First-principles data

La2MgNi3Sn4 in P-4m2; r2SCAN; La 5d orbital occupancy per atom 2.3; barycentre of the filled part of the La 5d band referenced to the Fermi energy -2.26 eV; La 4f orbital occupancy per atom 0.2; barycentre of the filled part of the La 4f band referenced to the Fermi energy -1.47 eV; Ni 3d orbital occupancy per atom 8.9; barycentre of the filled part of the Ni 3d band referenced to the Fermi energy -1.66 eV
La1 Ni1 Rh1 in No. 74; r2SCAN; La 5d orbital occupancy per atom 2.4; barycentre of the filled part of the La 5d band referenced to the Fermi energy -2.80 eV; La 4f orbital occupancy per atom 0.3; barycentre of the filled part of the La 4f band referenced to the Fermi energy -1.96 eV; Ni 3d orbital occupancy per atom 8.8; barycentre of the filled part of the Ni 3d band referenced to the Fermi energy -1.72 eV
Cs1 Se4 Y1 in No. 125; r2SCAN+rVV10; Cs 5p orbital occupancy per atom 6.0; occupied Cs 5p band center relative to the valence band maximum -9.19 eV; Y 4d orbital occupancy per atom 1.8; Se 4p orbital occupancy per atom 4.5; occupied Se 4p band center relative to the valence band maximum -3.20 eV
Ag2 Zn9 Zr1 in No. 166; r2SCAN; Zr 4d orbital occupancy per atom 3.7; barycentre of the filled part of the Zr 4d band referenced to the Fermi energy -2.03 eV; Ag 4d orbital occupancy per atom 9.9; barycentre of the filled part of the Ag 4d band referenced to the Fermi energy -5.09 eV; Zn 3d orbital occupancy per atom 10; barycentre of the filled part of the Zn 3d band referenced to the Fermi energy -8.04 eV
Au9 La1 Pd3 in No. 12; r2SCAN; La 5d orbital occupancy per atom 1.9; barycentre of the filled part of the La 5d band referenced to the Fermi energy -3.62 eV; La 4f orbital occupancy per atom 0.2; barycentre of the filled part of the La 4f band referenced to the Fermi energy -2.57 eV; Pd 4d orbital occupancy per atom 9.4; barycentre of the filled part of the Pd 4d band referenced to the Fermi energy -2.54 eV
Li1 O6 U2 in No. 34; r2SCAN+U; U 6d orbital occupancy per atom 1.6; occupied U 6d band center relative to the valence band maximum -3.98 eV; U 5f orbital occupancy per atom 2.4; occupied U 5f band center relative to the valence band maximum -2.19 eV; O 2p orbital occupancy per atom 4.6; occupied O 2p band center relative to the valence band maximum -2.90 eV
U2PtCu3Si4 in P-4m2; r2SCAN; U 6d orbital occupancy per atom 2.9; barycentre of the filled part of the U 6d band referenced to the Fermi energy -3.39 eV; U 5f orbital occupancy per atom 2.9; barycentre of the filled part of the U 5f band referenced to the Fermi energy -0.61 eV; Pt 5d orbital occupancy per atom 9.0; barycentre of the filled part of the Pt 5d band referenced to the Fermi energy -4.41 eV
Cs4 Pu1 S8 Th3 in No. 166; r2SCAN+rVV10; Cs 5p orbital occupancy per atom 5.9; barycentre of the filled part of the Cs 5p band referenced to the Fermi energy -10.44 eV; Th 6d orbital occupancy per atom 2.5; Th 5f orbital occupancy per atom 0.5; barycentre of the filled part of the Th 5f band referenced to the Fermi energy -3.55 eV; Pu 6d orbital occupancy per atom 1.9
Ca4 N4 Ti1 in No. 2; r2SCAN; Ti 3d orbital occupancy per atom 2.4; occupied Ti 3d band center relative to the valence band maximum -1.73 eV; N 2p orbital occupancy per atom 4.6; occupied N 2p band center relative to the valence band maximum -1.31 eV
Ba2 Cr1 O6 Ta1 in No. 194; r2SCAN+U; Ba 5p orbital occupancy per atom 5.9; occupied Ba 5p band center relative to the valence band maximum -11.24 eV; Cr 3d orbital occupancy per atom 4.1; occupied Cr 3d band center relative to the valence band maximum -2.03 eV; Ta 5d orbital occupancy per atom 2.4; occupied Ta 5d band center relative to the valence band maximum -4.58 eV
ordered RuI2.5Cl0.5 in No. 38; r2SCAN+rVV10; Ru 4d orbital occupancy per atom 7.0; barycentre of the filled part of the Ru 4d band referenced to the Fermi energy -2.37 eV; I 5p orbital occupancy per atom 5.1; barycentre of the filled part of the I 5p band referenced to the Fermi energy -2.77 eV; Cl 3p orbital occupancy per atom 5.3; barycentre of the filled part of the Cl 3p band referenced to the Fermi energy -4.06 eV
Al1 Au4 La2 Si3 in No. 115; r2SCAN; La 5d orbital occupancy per atom 2.3; barycentre of the filled part of the La 5d band referenced to the Fermi energy -2.78 eV; La 4f orbital occupancy per atom 0.2; barycentre of the filled part of the La 4f band referenced to the Fermi energy -2.09 eV; Au 5d orbital occupancy per atom 9.5; barycentre of the filled part of the Au 5d band referenced to the Fermi energy -5.75 eV
Cr1 Ge1 Ir2 in No. 139; r2SCAN; Ir 5d orbital occupancy per atom 8.1; barycentre of the filled part of the Ir 5d band referenced to the Fermi energy -3.52 eV; Cr 3d orbital occupancy per atom 5.0; barycentre of the filled part of the Cr 3d band referenced to the Fermi energy -2.55 eV; Ge 4s orbital occupancy per atom 1.4; barycentre of the filled part of the Ge 4s band referenced to the Fermi energy -10.26 eV
Cu3 Ge4 Ni1 Y2 in No. 115; r2SCAN; Ge 4s orbital occupancy per atom 1.5; barycentre of the filled part of the Ge 4s band referenced to the Fermi energy -9.05 eV; Ge 4p orbital occupancy per atom 3.2; barycentre of the filled part of the Ge 4p band referenced to the Fermi energy -3.56 eV
Ag1 Au2 O4 in No. 88; r2SCAN; Ag 4d orbital occupancy per atom 9.5; occupied Ag 4d band center relative to the valence band maximum -2.95 eV; Au 5d orbital occupancy per atom 8.8; occupied Au 5d band center relative to the valence band maximum -4.69 eV; O 2p orbital occupancy per atom 4.9; occupied O 2p band center relative to the valence band maximum -3.81 eV
Au2 La1 Pd2 Zn1 in No. 65; r2SCAN; La 5d orbital occupancy per atom 2.1; barycentre of the filled part of the La 5d band referenced to the Fermi energy -3.24 eV; La 4f orbital occupancy per atom 0.2; barycentre of the filled part of the La 4f band referenced to the Fermi energy -2.72 eV; Pd 4d orbital occupancy per atom 9.4; barycentre of the filled part of the Pd 4d band referenced to the Fermi energy -2.89 eV
C1 Ru2 Y2 Zn2 in No. 12; r2SCAN; C 2p orbital occupancy per atom 3.1; barycentre of the filled part of the C 2p band referenced to the Fermi energy -4.51 eV
Bi1 Cl6 Cs2 Rb1 in No. 14; r2SCAN+rVV10; Bi 6p orbital occupancy per atom 1.8; Cl 3p orbital occupancy per atom 5.6; occupied Cl 3p band center relative to the valence band maximum -1.36 eV
As2 Br1 La3 O7 in No. 136; r2SCAN; La 5d orbital occupancy per atom 1.1; occupied La 5d band center relative to the valence band maximum -3.33 eV; La 4f orbital occupancy per atom 0.2; occupied La 4f band center relative to the valence band maximum -2.46 eV; As 4s orbital occupancy per atom 1.3; occupied As 4s band center relative to the valence band maximum -7.12 eV
MnSnGeO6 in P42nm; r2SCAN+U; Ge 4s orbital occupancy per atom 0.6; occupied Ge 4s band center relative to the valence band maximum -8.23 eV; Ge 4p orbital occupancy per atom 0.9; occupied Ge 4p band center relative to the valence band maximum -5.13 eV; O 2p orbital occupancy per atom 5.0; occupied O 2p band center relative to the valence band maximum -3.14 eV
Cl4 Cs2 F2 Pt1 in No. 139; r2SCAN+rVV10; F 2p orbital occupancy per atom 5.6; occupied F 2p band center relative to the valence band maximum -3.05 eV
Co1 La8 Rh3 in No. 166; r2SCAN; La 5d orbital occupancy per atom 2.1; barycentre of the filled part of the La 5d band referenced to the Fermi energy -1.70 eV; La 4f orbital occupancy per atom 0.2; barycentre of the filled part of the La 4f band referenced to the Fermi energy -1.93 eV; Co 3d orbital occupancy per atom 8.0; barycentre of the filled part of the Co 3d band referenced to the Fermi energy -1.63 eV
CaMg2Ru in Cmcm; r2SCAN; Ru 4d orbital occupancy per atom 8.4; barycentre of the filled part of the Ru 4d band referenced to the Fermi energy -1.25 eV
BaSnTeO6 in P-31c; r2SCAN; Te 5s orbital occupancy per atom 0.7; occupied Te 5s band center relative to the valence band maximum -8.82 eV; Te 5p orbital occupancy per atom 1.3; occupied Te 5p band center relative to the valence band maximum -4.57 eV; O 2p orbital occupancy per atom 5.1; occupied O 2p band center relative to the valence band maximum -1.80 eV